Calculated properties

* SrGaSnH in P3m1, lattice fixed to that of SrGaGeH: LAK hole mass (harmonic mean over directions) 0.113 m_e